DFT results

crystal; space group; case; theory; remark; surface energy [J/m²]
monoclinic W6C5; No. 12; (110)-oriented surface, t_film = 8.7 Å; DFT-PBEsol; -; 2.43
monoclinic ordered Zr0.5Ti0.5O2; No. 12; (001)-oriented surface, t_film = 6.5 Å; AM05; doubtful: it includes the strain energy of another functional's geometry; 1.11
AlN; F-43m; (110) surface, 7.8 Å film; DFT (LDA); -; 2.63
tetragonal Zr2ScC3; No. 139; (001)-oriented surface, t_film = 6.9 Å; rev-vdW-DF2; doubtful: it includes the strain energy of another functional's geometry; 1.88
monoclinic cobalt monogermanide; -; (100)-oriented surface, t_film = 11.4 Å; DFT-PBE; doubtful: it includes the strain energy of another functional's geometry; 1.64
Li5Mg; P-62m; (10-10) surface, 13.7 Å film; RPBE; doubtful: it includes the strain energy of another functional's geometry; 0.56
cubic lithium hydride (LiH); No. 225; (110)-oriented surface, t_film = 5.7 Å; DFT (r2SCAN); -; 0.76
thortveitite-type magnesium diarsenate; -; (110)-oriented surface, t_film = 5.2 Å; DFT-PBE; doubtful: the cells may differ in a second way, such as a distortion that only some of them made, so their differences needn't come from the stated change; 0.51